formula, symmetry, case, theory, remark, result
MgSO4, I-4, "(100) surface, 13.1 Å film", HSE06 hybrid DFT, -, average distance from each atom to its closest neighbor 1.535 Å; separation of the film's two opposite outermost atomic planes 11.97 Å; smallest interatomic separation 1.410 Å
GdNi4As2 (gadolinium nickel arsenide), "P42/mnm, No. 136", "(100) surface, 7.2-Å-thick slab", DFT (PBEsol), -, average distance from each atom to its closest neighbor 2.386 Å; separation of the film's two opposite outermost atomic planes 6.807 Å; smallest interatomic separation 2.245 Å
Mg2InN (magnesium indium nitride), "R-3m, No. 166", "(11-20) surface, 9.6-Å-thick slab", r2SCAN meta-GGA, -, average distance from each atom to its closest neighbor 2.324 Å; separation of the film's two opposite outermost atomic planes 7.816 Å; smallest interatomic separation 1.981 Å
TiTaNbRh, F-43m, "(110) surface, 4.5 Å film", r2SCAN meta-GGA, -, average distance from each atom to its closest neighbor 2.593 Å; separation of the film's two opposite outermost atomic planes 2.382 Å; smallest interatomic separation 2.558 Å
MgY4Ga3 intermetallic, "P4/mmm, No. 123", -, r2SCAN meta-GGA, -, D(E) averaged from about 0.4 eV below to about 0.4 eV above EF 0.511 states/eV per atom
Ge3Si7Sn2, "Pm, No. 6", "neutral silicon-on-tin antisite defect (next to 4 Si), 24-atom supercell", r2SCAN meta-GGA, -, average outward breathing displacement of the defect's nearest neighbours -0.171 Å; greatest distance moved by any host atom 0.186 Å
CeSb, Fm-3m, "(001) surface, 9.4 Å film", DFT (PBEsol), -, average distance from each atom to its closest neighbor 3.091 Å; separation of the film's two opposite outermost atomic planes 6.422 Å; smallest interatomic separation 3.047 Å
Ta, "P63/mmc, No. 194", -, HSE12s, -, D(E) averaged from about 0.4 eV below to about 0.4 eV above EF 0.582 states/eV per atom
CsSrF3, R-3c, "neutral F vacancy, 30-atom cell", r2SCAN meta-GGA, -, total spin magnetic moment of the cell 1 Bohr magnetons; max. atomic spin moment ms 0.039 Bohr magnetons
Bi2GeSe4, "R-3m, No. 166", "neutral selenium-on-bismuth antisite defect, +0.8% biaxial epitaxial strain on (0001) (ordered-phase indexing), 28-atom simulation cell", optB88-vdW, -, D(E) averaged from about 0.4 eV below to about 0.4 eV above EF 0.431 states/eV per atom
CdHgTe2, Pm, "Ga substituting for Hg (site 1 of 3), 1 in 6", DFT-LDA, -, theoretical energy gap between occupied and unoccupied states 0.000 eV
Y3CuZnAg intermetallic, "I4/mmm, No. 139", -, r2SCAN meta-GGA, -, theoretical Eg 0.00 eV
Hf2S3, -, "(010) film, about 11 Å thick, with Te for the outermost S", DFT (PBEsol), -, D(E) averaged from about 0.2 eV below to about 0.2 eV above EF 0.382 states/eV per atom
AuAg2In, I4/mmm, "(100) surface, 8.2 Å film", r2SCAN meta-GGA, doubtful, D(E) averaged from about 0.2 eV below to about 0.2 eV above EF 0.368 states/eV per atom
TaNb2O6, P42/mnm, "(001) surface, 4.4 Å film", r2SCAN meta-GGA, -, WF 2.90 eV
CMoNTi, "P-3m1, No. 164", -, mBEEF, -, D(E) averaged from about 0.4 eV below to about 0.4 eV above EF 0.495 states/eV per atom
Na2SbScSe4, "P2/m, No. 10", "germanium at the antimony position, on 1 of 4 sublattice sites", r2SCAN meta-GGA, -, substitution energy 0.57 eV
CsRbCd2P2 (cesium rubidium cadmium phosphide), "P-3m1, No. 164", "(11-20) surface, 8.8-Å-thick slab", r2SCAN+D4+SOC, -, surface energy per unit area 0.48 J/m^2
FNa3Po, "Pm-3m, No. 221", -, r2SCAN meta-GGA, -, lattice parameter along the a axis 4.749 Å
CdSTe3Zn3, "Pm, No. 6", "bromine at the tellurium position (site 3 of 6), on 1 of 12 sublattice sites", DFT-LDA, -, substitution energy 0.16 eV
CdHg2Zn2Te5 (cadmium mercury zinc telluride), "R3m, No. 160", "(010) surface, 6.7-Å-thick slab", DFT (PBEsol), -, surface energy per unit area 0.25 J/m^2
AlAsIn2P2, "Cm, No. 8", "neutral indium-on-aluminum antisite defect, 36-atom supercell", r2SCAN+D3(BJ), -, theoretical largest energy gap near the Fermi level 1.360 eV; theoretical energy gap between occupied and unoccupied states 1.360 eV
AsBiSe3, "R3m, No. 160", -, rVV10, without LO-TO splitting, top zone-centre optical mode 199 cm⁻¹
Al3As2InSb2, "Cmm2, No. 35", "neutral indium-site vacancy, 32-atom supercell", r2SCAN meta-GGA, -, average outward breathing displacement of the defect's nearest neighbours -0.345 Å; greatest distance moved by any host atom 0.579 Å